Simulation summary

r2SCAN+rVV10 gives the reaction Mo(C6H6)2 → C12H11Mo* + H* (by C-H scission, on the surface's metal atoms) at a full inhibitor layer of bis(dimethylamino)dimethylsilane (bound by SiMe2(NMe2)2 → SiC4H12N* + C2H6N*; 1.1 per nm²), less one molecule per cell, on TiN (100), bare (1.78 nm² supercell) (remark: not checked against measurements; a structure isn't fully relaxed; its electronic state is in doubt) a transition-state energy (relative to the separated reactants) of 0.63 eV, a shift of the transition-state energy by the inhibitor (inhibited less uninhibited surface, each at its best site) of 0.31 eV and a reaction energy (from the separated reactants to the adsorbed products) of -0.53 eV.
rev-vdW-DF2//r2SCAN+rVV10 gives the reaction Mo(CO)6 → Mo(CO)5* + CO at a full inhibitor layer of acetic acid (bound by AcOH + NH2* → C2H3O2* + NH3; 4.3 per nm²) on amorphous Si3N4, surface groups: 4.3 NH2/nm² + 4.3 NH/nm² (1.16 nm² supercell) (remark: not checked against measurements; its edge-sharing tetrahedra may be unusually reactive; one patch of a glass that a learned potential made; the slab has a lower form) a transition-state energy (relative to the separated reactants) of 1.56 eV, an activation barrier (from the adsorbed state) of 2.07 eV, a shift of the transition-state energy by the inhibitor (inhibited less uninhibited surface, each at its best site) of 0.90 eV, a reaction energy (from the separated reactants to the adsorbed products) of 0.96 eV and a reaction energy (from the separated reactants to the separated products) of 1.09 eV.
HSE06-D3(BJ)//r2SCAN+rVV10 gives the reaction O-[C3H9Si]* + Ru(EtCp)2 → O-Ru(EtCp)* + [C3H9Si]EtCp (Ru(EtCp)2 = bis(ethylcyclopentadienyl)ruthenium) at a full inhibitor layer of (dimethylamino)trimethylsilane (bound by SiMe3(NMe2) + H* → SiC3H9* + C2H7N; 2.7 per nm²), less one molecule per cell, on amorphous WO3 with 4.1 × 10¹⁴ OH/cm² (model of W native oxide) (1.46 nm² supercell) (remark: not checked against measurements; from a constrained structure, not a true saddle; one patch of a glass that a learned potential made) a transition-state energy (relative to the separated reactants) of 4.92 eV and an activation barrier (from the adsorbed state) of 5.94 eV.
rev-vdW-DF2 on r2SCAN+rVV10 geometries predicts that the reaction Ta-O + H2O → Ta-OH + H-O of one molecule with one Ta-O bond in Ta2O5 in the amorphous state (one bond selected for low E_TS, r = 1.85 Å, CN(attacked Ta) = 5 O, CN(leaving O) = 2 Ta, θ(Ta–O–Ta) = 134°) (remark: barely checked against measurements; a learned potential made the glass; other bonds change too; probably about 0.2 eV too low, to judge by coupled cluster on molecules; the search is unsure in glasses with a metal; the attacked bond doesn't fully break; a higher saddle may lie on the way) has a transition-state energy (relative to the free gas and the empty glass) of -0.22 eV and an activation barrier (from the molecule's lowest state beside the bond) of 0.67 eV.
r2SCAN+rVV10 gives the etch step (*Si)GeBr3 + Br(g) → *Si• + GeBr4(g) (Br• breaking the last Ge-Si back bond, from the Ge side) on Si(111):H with one H per top Si (1.15 nm² surface cell) (remark: this method missed its lab check on barriers; a barrierless path may exist; semilocal DFT tends to lower or remove radicals' barriers; the saddle covers only a later part of the step; without the halogen atom's spin-orbit coupling) a transition-state energy (relative to the separated reactants) of -0.11 eV.
HSE06-D3(BJ)//r2SCAN+rVV10 gives the reaction [C2H3O2]* + Ru(dmpd)2 → dmpd* + [C2H3O2]Ru(dmpd) (Ru(dmpd)2 = bis(2,4-dimethylpentadienyl)ruthenium) at a full inhibitor layer of acetic acid (bound by AcOH + OH* → C2H3O2* + H2O; 3.4 per nm²) on amorphous SiO2 with 4.1 OH per nm² (1.45 nm² cell) (remark: not checked against measurements; a higher saddle may lie on the way; from a constrained structure, not a true saddle; one patch of a glass that a learned potential made; the slab has a lower form) a transition-state energy (relative to the separated reactants) of 3.05 eV and an activation barrier (from the adsorbed state) of 3.86 eV.
r2SCAN+rVV10 predicts that the reaction [C6H13S]* + MoCl5 → Cl* + [C6H13S]MoCl4 at a full inhibitor layer of hexanethiol (bound by HexSH → C6H13S* + ½ H2; 6.1 per nm²), less one molecule per cell, on W(110) (clean surface) (1.48 nm² supercell) (remark: not checked against measurements; from a constrained structure, not a true saddle; the reference layer relaxed to a lower form; the top may be a constrained point on the way into the layer) has a transition-state energy (relative to the separated reactants) of -0.74 eV.
rev-vdW-DF2//r2SCAN+rVV10 gives the reaction Hf(NMe2)4 → Hf(NMe2)3* + NMe2* (Hf(NMe2)4 = tetrakis(dimethylamido)hafnium) at a full inhibitor layer of acetic acid (bound by AcOH → C2H3O2* + ½ H2; 6.7 per nm²), less one molecule per cell, on Cu(111) (clean surface) (1.48 nm² supercell) (remark: not checked against measurements; the inhibitors move aside, over an unknown barrier) a transition-state energy (relative to the separated reactants) of 0.23 eV, an activation barrier (from the adsorbed state) of 0.83 eV and a reaction energy (from the separated reactants to the adsorbed products) of -0.12 eV.
HSE06-D3(BJ)//r2SCAN+rVV10 gives the reaction O-[C4H12NSi]* + Hf(NMe2)4 → O-Hf(NMe2)3* + [C4H12NSi]NMe2 (Hf(NMe2)4 = tetrakis(dimethylamido)hafnium) at a full inhibitor layer of bis(dimethylamino)dimethylsilane (bound by SiMe2(NMe2)2 + H* → SiC4H12N* + C2H7N; 1.8 per nm²), less one molecule per cell, on amorphous Al2O3 with 7.2 OH per nm² (1.11 nm² cell) (remark: not checked against measurements; from a constrained structure, not a true saddle; one patch of a glass that a learned potential made; the slab has a lower form) a transition-state energy (relative to the separated reactants) of 0.19 eV.
rev-vdW-DF2//r2SCAN+rVV10 gives the reaction Mo(MeCp)(CO)2(NO) → O* + C8H7MoNO2* (Mo(MeCp)(CO)2(NO) = dicarbonyl(methylcyclopentadienyl)(nitrosyl)molybdenum) at a full inhibitor layer of bis(dimethylamino)dimethylsilane (bound by SiMe2(NMe2)2 → SiC6H17N2* + ½ H2; 2.0 per nm²), less one molecule per cell, on Mo(110) (clean surface) (1.54 nm² supercell) (remark: not checked against measurements; from a constrained structure, not a true saddle) a transition-state energy (relative to the separated reactants) of -7.10 eV and a shift of the transition-state energy by the inhibitor (inhibited less uninhibited surface, each at its best site) of -0.95 eV.
rev-vdW-DF2//r2SCAN+rVV10 gives the reaction O-H* + Ru(tmm)(CO)3 → O-Ru(CO)3(tmm·H)* (Ru(tmm)(CO)3 = tricarbonyl(trimethylenemethane)ruthenium) at a full inhibitor layer of 3-hexyne (bound by hexyne + H* → C6H11*; 2.7 per nm²) on OH-terminated a-MoO3 (4.1 OH/nm²) as a model for molybdenum native oxide (1.46 nm² supercell) (remark: not checked against measurements; a structure isn't fully relaxed; from a constrained structure, not a true saddle; one patch of a glass that a learned potential made) a transition-state energy (relative to the separated reactants) of 1.66 eV, an activation barrier (from the adsorbed state) of 2.13 eV and a shift of the transition-state energy by the inhibitor (inhibited less uninhibited surface, each at its best site) of 1.48 eV.
optB88-vdW//r2SCAN+rVV10 predicts that the reaction Ru(tmm)(CO)3 → Ru(tmm)(CO)2* + CO* (Ru(tmm)(CO)3 = tricarbonyl(trimethylenemethane)ruthenium) at a full inhibitor layer of bis(dimethylamino)dimethylsilane (bound by SiMe2(NMe2)2 → SiC6H17N2* + ½ H2; 0.7 per nm²) on Co(0001) (clean surface) (1.47 nm² supercell) (remark: not checked against measurements; from a constrained structure, not a true saddle) has a transition-state energy (relative to the separated reactants) of -2.06 eV and a shift of the transition-state energy by the inhibitor (inhibited less uninhibited surface, each at its best site) of 0.16 eV.
rev-vdW-DF2//r2SCAN+rVV10 predicts that the reaction [C5H7O2]* + Ru(EtCp)2 → EtCp* + [C5H7O2]Ru(EtCp)* (Ru(EtCp)2 = bis(ethylcyclopentadienyl)ruthenium) at a full inhibitor layer of acetylacetone (enol) (bound by Hacac + OH* → C5H7O2* + H2O; 3.0 per nm²) on hydroxylated monoclinic ZrO2(-111) with 4.5 bridging OH nm⁻² (1.33 nm² supercell) (remark: not checked against measurements; from a constrained structure, not a true saddle) has a transition-state energy (relative to the separated reactants) of 5.54 eV and an activation barrier (from the adsorbed state) of 6.15 eV.
r2SCAN+rVV10 gives the reaction MoCp2H2 → MoH(C5H5)2* + H* (MoCp2H2 = bis(cyclopentadienyl)dihydridomolybdenum) on bare C54-TiSi2(001) (1.57 nm² cell) (remark: this method missed its lab check on barriers; a higher saddle may lie on the way; the slab has a lower form) a transition-state energy (relative to the separated reactants) of -1.87 eV.
HSE06-D3(BJ)//r2SCAN+rVV10 predicts that the reaction O-H* + HfCp2Me2 → O-Hf(C5H5)2Me* + CH4 (HfCp2Me2 = bis(cyclopentadienyl)dimethylhafnium) at a full inhibitor layer of aniline (bound by aniline + OH* → C6H6N* + H2O; 4.2 per nm²) on amorphous HfO2 film surface with an areal OH density of 6.7/nm² (1.19 nm² supercell) (remark: not checked against measurements; from a constrained structure, not a true saddle; one patch of a glass that a learned potential made) has a transition-state energy (relative to the separated reactants) of 5.23 eV, an activation barrier (from the adsorbed state) of 5.94 eV and a shift of the transition-state energy by the inhibitor (inhibited less uninhibited surface, each at its best site) of 5.70 eV.
HSE06-D3(BJ)//r2SCAN+rVV10 predicts that the reaction [C2H3O2]* + Hf(NMe2)4 → NMe2* + [C2H3O2]Hf(NMe2)3* (Hf(NMe2)4 = tetrakis(dimethylamido)hafnium) at a full inhibitor layer of acetic acid (bound by AcOH + OH* → C2H3O2* + H2O; 5.7 per nm²) on wurtzite-type CoO(0001) surface with a bridging OH coverage of 5.7 nm⁻² (model of the native oxide of Co) (1.40 nm² supercell) (remark: not checked against measurements; an unconfirmed saddle) has a transition-state energy (relative to the separated reactants) of 1.21 eV and an activation barrier (from the adsorbed state) of 1.74 eV.
rev-vdW-DF2 on r2SCAN+rVV10 geometries predicts that the reaction P=O + HF → P(F)-OH of one molecule with one P=O bond in phosphosilicate glass with one P to eight Si (modelled as Si32P4O74) (at one 1.45 Å bond picked as typical, with the attacked P bonded to O at 1.45, O at 1.55, O at 1.55 and O at 1.59 Å, and the double bond's O to 1 P) (remark: barely checked against measurements; the glass is a bond-switching model; probably about 0.2 eV too low, to judge by coupled cluster on molecules) has a transition-state energy (relative to the free gas and the empty glass) of 0.56 eV and an activation barrier (from the molecule's lowest state beside the bond) of 1.21 eV.
optB88-vdW//r2SCAN+rVV10 gives the reaction Ru(tmm)(CO)3 → C7H5O3Ru* + H* (by C-H scission; Ru(tmm)(CO)3 = tricarbonyl(trimethylenemethane)ruthenium) at a full inhibitor layer of CF3COOH (bound by CF3COOH → C2O2F3* + ½ H2; 6.3 per nm²) on Ru(0001) (clean surface) (1.57 nm² supercell) (remark: not checked against measurements; a surface atom is drawn up, over an unknown barrier; from a constrained structure, not a true saddle; the inhibitors move aside, over an unknown barrier) a transition-state energy (relative to the separated reactants) of 6.48 eV, an activation barrier (from the adsorbed state) of 6.92 eV and a shift of the transition-state energy by the inhibitor (inhibited less uninhibited surface, each at its best site) of 9.20 eV.
r2SCAN+rVV10 gives the reaction Si-N + H2O → Si-OH + H-N of one molecule with one Si-N bond in hydrogenated amorphous silicon carbonitride (SiCN:H) with 39% H (modelled as Si36N22C28H54) (at one 1.72 Å bond picked as typical, with the attacked Si bonded to 3 N and 1 C, and the leaving N to 1 H and 2 Si at angles of 118° and 128° to the bond) (remark: barely checked against measurements; the glass is a bond-switching model; other bonds change too; probably about 0.2 eV too low, to judge by coupled cluster on molecules; leaves out any barrier to the bond's final parting) a transition-state energy (relative to the free gas and the empty glass) of 1.64 eV and an activation barrier (from the molecule's lowest state beside the bond) of 1.95 eV.
rev-vdW-DF2 on r2SCAN+rVV10 geometries gives the reaction Si-C + NH3 → Si-NH2 + H-C of one molecule with one Si-C bond in H-containing amorphous SiBCN (8 at.% H, simulated as Si28B24N54C8H10) (minimum over the sampled bonds of this type) (remark: barely checked against measurements; the glass is a bond-switching model; this glass's gap and easiest reactions may be those of defects; probably about 0.2 eV too low, to judge by coupled cluster on molecules; the attacked bond doesn't fully break) a transition-state energy (relative to the free gas and the empty glass) of -0.31 eV.
r2SCAN+rVV10 gives the reaction Si-CH3 + HF → Si-F + CH4 of one molecule with one Si-CH3 bond in low-k organosilicate glass (SiCOH) with a 2:3 CH3:Si ratio (Si27C18O45H54 supercell) (one representative site, d(Si–C) = 1.84 Å, attacked Si bound to 3 O + 1 C, leaving C to 3 H + 1 Si, ∠Si–C–X = 110°, 111°, 111°) (remark: barely checked against measurements; the glass is a bond-switching model; probably about 0.2 eV too low, to judge by coupled cluster on molecules) a transition-state energy (relative to the free gas and the empty glass) of 1.40 eV and an activation barrier (from the molecule's lowest state beside the bond) of 1.86 eV.
rev-vdW-DF2//r2SCAN+rVV10 predicts that the reaction O-H* + TiCl4 → O-TiCl3* + HCl at a full inhibitor layer of acetic acid (bound by AcOH + OH* → C2H3O2* + H2O; 4.1 per nm²), less one molecule per cell, on amorphous TiO2 film surface with an areal OH density of 4.1/nm² (1.46 nm² supercell) (remark: not checked against measurements; one patch of a glass that a learned potential made) has a transition-state energy (relative to the separated reactants) of -0.35 eV, an activation barrier (from the adsorbed state) of 0.31 eV, a shift of the transition-state energy by the inhibitor (inhibited less uninhibited surface, each at its best site) of 0.46 eV, a reaction energy (from the separated reactants to the adsorbed products) of -0.72 eV and a reaction energy (from the separated reactants to the separated products) of -0.45 eV.